Computed values

Compound & Symmetry & Case & Theory & Remark & Result & expt. \\
\hline
beta-GaS & #194 & sheet, 4 layers & PBE+rVV10L & - & electron affinity 4.03 eV & - \\
Ag$_2$CuAl(100) slab & #119 & 5.7 Å film & EAM (force field) & - & surface energy 1.14 J/m² & - \\
CuVOTe(100) slab & #129 & 3.6 Å film & PBEsol & - & largest spin moment on one atom 1.864 μB & - \\
Ca2As5P & Cm & - & PET-OMAD-S (machine-learned potential) & - & shear modulus (Hill average) 28.28 GPa; Young's modulus (Hill average) 70.79 GPa; highest zone-centre vibration of the computed cell 331.4 cm⁻¹; energy of mixing from CaAs3 and CaP3 in the C2/m structure 10.09 meV/atom; Poisson's ratio (Hill average) 0.251; longitudinal speed of sound in a polycrystal 4.289 km/s & - \\
Mg$_2$Ti$_3$O$_8$(100) slab & #12 & 9.7 Å film & PBE & - & calculated smallest direct gap 3.125 eV & - \\
PtIn$_2$ & #225 & - & PBE & - & density of states within about 0.2 eV of the Fermi level 0.396 states/eV per atom; mean Fermi velocity 11.05 10⁵ m/s & - \\
ordered Zr$_{0.5}$Ti$_{0.5}$O$_2$ & #26 & neutral O vacancy (V$_{O}$) (next to 2 Ti and 1 Zr), 24-atom cell, from the pure elements & LDA & doubtful: it includes the strain energy of another functional's geometry & defect formation energy 5.93 eV & - \\
In4AlSb5 & I-4 & - & PET-OMat-S (machine-learned potential) & - & energy of formation -0.12 eV per atom & - \\
ordered Hf$_{0.5}$Zr$_{0.5}$S$_{0.5}$Se$_{1.5}$ & #6 & sheet, 1 layer & PBE+D3(BJ) & - & ionization potential 5.64 eV & - \\
rock-salt HfC(001) slab & #225 & 7.0 Å film & PBE & - & mean distance to the nearest neighbour 2.279 Å; distance between the film's outermost nuclei 4.632 Å; shortest distance between two atoms 2.241 Å & - \\
TiNiGe2 & Pmn21 & (100) surface, 3.9 Å film & r²SCAN & - & calculated band gap 0.00 eV & - \\
SiC(100) slab & #12 & 5.0 Å film & r2SCAN+D3(BJ) & - & surface energy 2.14 J/m² & SiC (phase not stated): mean surface energy 2.8 J/m² (ceramic) \\
B1 TiC & - & Ta incorporated on the Ti sublattice (Ta$_{Ti}$), 1 in 16 & PET-MAD-S 1.6 (machine-learned potential) & - & substitution energy 0.08 eV & - \\
WMo3SeTe7 & Pm & sheet, 1 layer & PBE+D3(BJ) & - & energy of formation -0.18 eV per atom & - \\
Al$_4$B$_4$N$_4$Sb$_3$As & #187 & - & PET-MAD-S 1.6+D3(BJ) (machine-learned potential) & - & highest zone-centre vibration of the computed cell 1030 cm⁻¹ & - \\
NbW$_4$ & #139 & neutral W vacancy (V$_{W}$) (next to 8 W), 25-atom cell & r²SCAN & - & mean outward shift of the defect site's first shell of neighbours -0.036 Å; largest shift of a host atom 0.043 Å & - \\
alpha-Fe & - & substitutional Mn atom (Mn$_{Fe}$), 12.5% Mn & PBE & - & density of states within about 0.4 eV of the Fermi level 1.079 states/eV per atom; spin polarisation near the Fermi level 42.89 %; net spin moment of the cell 16.38 μB; largest spin moment on one atom 2.244 μB & - \\
ZrCoNiSi$_2$(100) slab & #119 & 3.7 Å film & PBEsol & - & calculated band gap 0.00 eV & - \\
Hf$_4$Ti$_2$C$_3$N$_3$ & #12 & - & PBEsol & - & lattice constant a 10.48 Å; lattice constant b 3.163 Å; lattice constant c 8.937 Å; β of the conventional cell 115.6 ° & - \\
HfZrNbN$_3$(010) slab & #44 & 6.7 Å film & PBEsol & - & mean distance to the nearest neighbour 2.160 Å; distance between the film's outermost nuclei 4.699 Å; shortest distance between two atoms 2.018 Å & - \\
ordered Cs$_{0.5}$Rb$_{0.5}$ZnBr$_3$ & #187 & - & RPBE & - & energy of formation -1.53 eV per atom & - \\
ordered CrBr$_{0.5}$Cl$_{2.5}$ & - & sheet & PBEsol & - & mean distance to the nearest neighbour 2.342 Å; height between the outermost atoms 2.794 Å; lattice constant a 5.946 Å; lattice constant b 10.44 Å; mean distance from Cl to its 2 nearest neighbours 2.326 Å; mean distance from Br to its 2 nearest neighbours 2.467 Å & - \\
CdAg$_3$ & #221 & - & PET-OMat-S (machine-learned potential) & - & volume 18.6 Å³ per atom & - \\
Ga7As3PSb3 & P1 & Be substituting for Ga (site 4 of 7), 1 in 14 & PBEsol & doubtful: it includes the strain energy of another functional's geometry & substitution energy 0.43 eV & - \\